Computed values

At the rVV10 level, ordered In<sub>0.5</sub>Ga<sub>0.5</sub>Se<sub>0.5</sub>S<sub>0.25</sub>Te<sub>0.25</sub> in #8 shows an average volume per atom of 28.8 Å³ per atom.

According to SevenNet-l3i5 (machine-learned potential), BaScHg<sub>2</sub>Al<sub>2</sub> in #164 has an average volume per atom of 25.9 Å³ per atom.